{"compound": "SrAgO2", "space_group": "C2/m", "method": "DFT (PBEsol)", "lattice constant a [Å]": 7.165, "lattice constant b [Å]": 9.461, "lattice constant c [Å]": 3.567, "density [g/cm³]": 6.250, "mean distance to the nearest neighbour [Å]": 2.160, "β of the conventional cell [°]": 90.63}
{"compound": "GaInSe2", "space_group": "P3m1, #156", "system": "at p = 1 GPa", "method": "HSE06+D3", "lattice constant a [Å]": 3.861, "lattice constant c [Å]": 16.31, "density [g/cm³]": 5.401, "mean distance to the nearest neighbour [Å]": 2.543, "shortest distance from Ga to its first shell of neighbours [Å]": 2.486, "longest distance from Ga to its first shell of neighbours [Å]": 2.610}
{"compound": "Zn3Ca2SrBa6", "space_group": "Cmm2, #35", "method": "r2SCAN meta-GGA", "lattice constant a [Å]": 5.686, "lattice constant b [Å]": 17.10, "lattice constant c [Å]": 10.93, "density [g/cm³]": 3.713, "mean distance to the nearest neighbour [Å]": 3.493, "shortest distance from Ca to its first shell of neighbours [Å]": 3.194}
{"compound": "Sn3AgAu4", "space_group": "Pmm2, #25", "system": "uniaxial [001] strain of -1%", "method": "r2SCAN meta-GGA", "lattice constant a [Å]": 4.345, "lattice constant b [Å]": 5.669, "lattice constant c [Å]": 7.204, "density [g/cm³]": 11.71, "mean distance to the nearest neighbour [Å]": 2.815, "shortest distance from Ag to its first shell of neighbours [Å]": 2.825}
{"compound": "PNO", "space_group": "I2_12_12_1, #24", "system": "uniaxial [100] strain of -1.6%", "method": "r2SCAN meta-GGA", "lattice constant a [Å]": 4.375, "lattice constant b [Å]": 4.747, "lattice constant c [Å]": 7.071, "density [g/cm³]": 2.759, "mean distance to the nearest neighbour [Å]": 1.574, "shortest distance from P to its first shell of neighbours [Å]": 1.564}
{"compound": "Zn2CdPBr3", "space_group": "Pm, #6", "method": "r2SCAN meta-GGA", "lattice constant a [Å]": 6.902, "lattice constant b [Å]": 4.069, "lattice constant c [Å]": 6.930, "density [g/cm³]": 4.384, "mean distance to the nearest neighbour [Å]": 2.419, "β of the conventional cell [°]": 90.16}
{"compound": "Ta2Pb", "space_group": "I4/mmm", "system": "-1.2% biaxial strain in the (110) plane", "method": "r2SCAN meta-GGA", "lattice constant a [Å]": 3.571, "lattice constant c [Å]": 9.152, "density [g/cm³]": 16.20, "mean distance to the nearest neighbour [Å]": 2.887, "shortest distance from Pb to its first shell of neighbours [Å]": 2.969, "longest distance from Pb to its first shell of neighbours [Å]": 3.015}
{"compound": "TePCl", "space_group": "P3m1, #156", "method": "HSE06+D3", "lattice constant a [Å]": 3.742, "lattice constant c [Å]": 6.083, "density [g/cm³]": 4.366, "mean distance to the nearest neighbour [Å]": 2.647, "mean distance from P to its 6 nearest neighbours [Å]": 2.652}
{"compound": "Ga6In2Se7S", "space_group": "P3m1, #156", "method": "r2SCAN+D3(BJ)", "lattice constant a [Å]": 3.793, "lattice constant c [Å]": 32.59, "density [g/cm³]": 5.041, "mean distance to the nearest neighbour [Å]": 2.484, "shortest distance from In to its first shell of neighbours [Å]": 2.593, "longest distance from In to its first shell of neighbours [Å]": 2.609}
{"compound": "B3N2As", "space_group": "P3m1", "system": "at 8 GPa", "method": "r2SCAN meta-GGA", "lattice constant a [Å]": 2.814, "lattice constant c [Å]": 7.036, "density [g/cm³]": 4.659, "mean distance to the nearest neighbour [Å]": 1.621, "shortest distance from As to its first shell of neighbours [Å]": 1.877, "longest distance from As to its first shell of neighbours [Å]": 2.044}
{"compound": "Ir6TiHfSc4", "space_group": "C2/m, #12", "method": "r2SCAN meta-GGA", "lattice constant a [Å]": 8.817, "lattice constant b [Å]": 6.813, "lattice constant c [Å]": 6.939, "density [g/cm³]": 13.10, "mean distance to the nearest neighbour [Å]": 2.741, "β of the conventional cell [°]": 108.5}
{"compound": "TiGeN2O", "space_group": "Cc", "method": "HSE06 hybrid DFT", "lattice constant a [Å]": 9.763, "lattice constant b [Å]": 5.987, "lattice constant c [Å]": 5.244, "density [g/cm³]": 3.565, "mean distance to the nearest neighbour [Å]": 1.795, "β of the conventional cell [°]": 90.13}